CsMg2GaSe4 (No. 121) was studied in PET-OMAD-S (machine-learned potential), where its shear modulus (Hill average) equals 8.64 GPa, its Young's modulus (Hill average) equals 23.98 GPa, its Poisson's ratio (Hill average) equals 0.388, its longitudinal speed of sound in a polycrystal equals 3.356 km/s, its transverse speed of sound in a polycrystal equals 1.433 km/s and its elastic Debye temperature equals 158.8 K.
Sn2PbSi (No. 156) (at 1.5 GPa) was studied in hybrid DFT (HSE06), where its lowest optical phonon at the zone centre (negative if imaginary) equals 22.63 cm⁻¹.
Ba3InO (No. 221) was studied in DFT (LDA), where its Poisson's ratio (Hill average) equals 0.291, its longitudinal speed of sound in a polycrystal equals 3.398 km/s, its transverse speed of sound in a polycrystal equals 1.845 km/s and its elastic Debye temperature equals 195.0 K.
SrPd2In (P63/mmc) (-1% uniaxial strain along [11-20]) was studied in PET-OMat-S (machine-learned potential), where its volume equals 24 Å³/atom.
Ti2NbB2 (No. 127) was studied in DFT-PBEsol, where its density of states within about 0.2 eV of the Fermi level equals 0.790 states/eV per atom, its shear modulus (Hill average) equals 125.7 GPa, its Young's modulus (Hill average) equals 312.8 GPa, its elastic constant C11 equals 414.0 GPa, its elastic constant C12 equals 105.9 GPa and its elastic constant C13 equals 120.1 GPa.
Within hybrid DFT (HSE06), Sn2Si3Ge5 (R3m) is found to have an energy of formation of 0.1 eV/atom.
Within BLYP, CuO (No. 131) (on the lattice of AgO) is found to have a density of states within about 0.2 eV of the Fermi level of 0.682 states/eV per atom and a mean Fermi velocity of 2.552 10⁵ m/s.
Within DFT-PBEsol, Ta2MoCN2 (No. 40) is found to have a density of states within about 0.4 eV of the Fermi level of 0.211 states/eV per atom, a shear modulus (Hill average) of 175.1 GPa, a Young's modulus (Hill average) of 443.6 GPa, a Poisson's ratio (Hill average) of 0.267, a longitudinal speed of sound in a polycrystal of 6.670 km/s and a transverse speed of sound in a polycrystal of 3.762 km/s.
Zr3C (No. 71) was studied in hybrid DFT (HSE06), where its density of states within about 0.2 eV of the Fermi level equals 0.628 states/eV per atom and its mean Fermi velocity equals 3.699 10⁵ m/s.
Within DFT-PBEsol, vacancy-ordered double perovskite Cs2ZrBr6 (No. 225) is found to have a lowest optical phonon at the zone centre (negative if imaginary) of 28.43 cm⁻¹, a mean electronic relative permittivity of 3.638, a long-wavelength refractive index (mean over directions) of 1.907 and a birefringence (extraordinary less ordinary index) of 0.000.
Within DFT (LDA), ordered Ga0.25In0.5Al0.25N (No. 82) is found to have a volume of 13 Å³/atom.
Nb5Mo3 (No. 123) was studied in OFR2, where its density of states within about 0.2 eV of the Fermi level equals 0.799 states/eV per atom.
alpha-Ga2O3 was studied in hybrid DFT (HSE06), where its computed smallest direct gap equals 4.886 eV. Measurements on it find a smallest direct gap of 5.3 eV (α (corundum)).
Within DFT-PBEsol, Cu2ZnGeTe4 (I-4) (+0.5% biaxial strain in the (110) plane) is found to have a lowest optical phonon at the zone centre (negative if imaginary) of 53.76 cm⁻¹.
ScHf4Ti (No. 38) (+2.4% biaxial strain in the (100) plane) was studied in MS2, where its volume equals 22 Å³/atom.
SrAuBi (No. 194) was studied in DFT-PBEsol (remark: without LO-TO splitting), where its top optical phonon equals 129 cm-1.
FrCsAgGaF6 (No. 216) was studied in PET-MAD-S 1.6 (machine-learned potential), where its volume equals 18 Å³/atom.
BaIn2O4 (P6322) was studied in SevenNet-0 (machine-learned potential), where its energy of formation equals -1.8 eV/atom.
Within GFN1-xTB (tight binding), Al3P2As (Imm2) (+1% biaxial strain in the (100) plane) is found to have an energy relative to the unstrained cell of 1.828 meV/atom and a mean in-plane stress, positive in tension of 1.348 GPa.
BaCN2 (No. 12) was studied in evGW@r²SCAN, where its computed band gap equals 4.9 eV.
Ga5P2AsSb2 (I-4m2) was studied in DFT-PBEsol, where its lowest optical phonon at the zone centre (negative if imaginary) equals 43.28 cm⁻¹.
Within DFT-PBEsol, Ba4RhAsBrCl (No. 10) (remark: doubtful) is found to have a static permittivity of 22.
Within N12, Zr2CuAl2 (P4/mbm) (on the lattice of Zr2AuAl2) is found to have a density of states within about 0.2 eV of the Fermi level of 0.510 states/eV per atom.
Within r²SCAN+SOC, NbTiMo4 (No. 156) is found to have a computed band gap of 0.0 eV.